DFT results

formula  space group  case  theory  remark  result
rhombohedral In₆AlAs₆P  R3m, no. 160  -  r²SCAN  -  atomic volume 27.2 Å³/atom
tetragonal U₂RuGa₈  P4/mmm, no. 123  +2.4% axial strain along [001] at fixed cross-section  mBEEF  not the ground state; doubtful  highest spin moment of any atom 2.144 μB
antifluorite K2ReCl6  Fm-3m  -  vdW-DF-cx  not the ground state  net magnetization 0.33 μ_B/atom
trigonal W₂Ti₂S₃Te₅  P3m1, no. 156  -  optB88-vdW  -  electronic density of states near the Fermi level (within about 0.4 eV) 0.453 states/eV per atom